DFT results

rhombohedral Mg3ZnSTe3 (R3m)
functional: PET-OMAD-S (machine-learned potential)
single-crystal elastic constant C44: 13.59 GPa
ν_VRH: 0.343
longitudinal acoustic velocity (polycrystalline average): 3.949 km/s
transverse sound velocity v_t of the polycrystalline aggregate: 1.931 km/s
Debye temperature (elastic): 210.1 K